DFT results

formula  space group  system  theory  remark  result
Fe₄CoIn₂  R3̄m  uniaxial strain ∥ [0001]: +0.75%  PET-OMat-S (machine-learned potential)  -  total energy per atom referenced to zero strain 0.431 meV atom⁻¹; tension-positive uniaxial stress 1.286 GPa
Nb₂W₂CN₂  Imm2  -  WC  -  density of states N(E) averaged over approximately E_F ± 0.2 eV 0.360 states/eV per atom
Mg₅Pd₄Pt  P4/mmm  -  LDA  doubtful  density of states N(E) averaged over approximately E_F ± 0.2 eV 0.282 states/eV per atom
Gd4SnPTe2  Imma  C2/m order with 62% unlike pairs  PBEsol  -  computed energy gap 0.00 eV